First-principles data

At the HSE06 on r²SCAN geometries level, an O atom (bonded to 1 In, 1 Ga and 2 Zn; 2.82 Å from the defect) at interstitial H (charge -1; as H on metal; nearest metals Zn at 1.7 Å, Zn at 1.7 Å, Zn at 2.4 Å, Zn at 2.5 Å and Zn at 3.0 Å) in a-InGaZnO$_4$ obtained at a quenching rate of 270 K ps⁻¹ (remark: such values missed their lab check; a learned potential made the glass; usually not the lowest form at this charge) shows a quadrupole coupling C_Q of ¹⁷O of 3.77 MHz.